| compound | space group | case | theory | remark | result |
|---|---|---|---|---|---|
| rhombohedral Ga$_8$PAs$_7$ | R3 | - | DFT-PBEsol | - | lattice constant a 9.742 Å; lattice constant c 11.95 Å |
| tetragonal Mg-Pt-Al compound Mg$_4$Pt$_5$Al | P4/mmm | neutral Pt antisite on the Mg site (site 1 of 2), 40-atom host supercell, chemical potentials taken from the elemental phases | BEEF-vdW | doubtful: it includes the strain energy of another functional's geometry | formation energy 1.4 eV |
| trigonal zinc bismuth oxide (ZnBi$_2$O$_6$) | P$\bar{3}$1m | (10$\bar{1}$1)-oriented surface, 9.7 Å slab | SevenNet-0 (machine-learned potential) | - | surface energy 0.5 J/m² |
| RhPdCuAl | F-43m | neutral Rh vacancy, 32-atom cell | DFT-r2SCAN | - | mean outward shift of the defect site's first shell of neighbours -0.054 Å; largest shift of a host atom 0.097 Å |
| orthorhombic cesium lithium titanium selenide (Cs$_2$Li$_2$TiSe$_4$) | C222 | - | DFT-HSE06 | - | volume 31 Å³ per atom |
| stannite Cu2HgSiTe4 | I-42m | - | PET-OMAD-S (machine-learned potential) | - | formation energy -0.1 eV per atom |
| tetragonal Ni-Cu compound Ni$_4$Cu$_3$ (100) surface | I4/mmm | 3.7 Å slab | DFT-HSE06 | - | work function 4.2 eV |
| rhombohedral potassium lanthanum tantalum oxide (KLa$_2$TaO$_6$) | R3 | Mo on the Ta site, site fraction 1/4 | DFT-HSE06 | - | lattice constant a 6.075 Å; lattice constant c 14.38 Å; mean distance from the doped site to its 6 nearest neighbours 1.974 Å; change in volume per atom -0.693 % |